Computed values

rev-vdW-DF2 run on CC(O)CHC(CF)O* dissociating to CC(O)CHC(C)O* + F* on Al/Cu-terminated η2-CuAl(001) (b < c < a) (remark: the surface itself rearranges) finished: C-F bond length in the transition state (breaking bond) = 1.93 Å, ν_imag of the transition state (magnitude, slab frozen) = 260 1/cm, net atomic Bader charges summed over the adsorbate in the transition state = -4.35 e, zero-point energy contribution to the forward activation barrier = -0.06 eV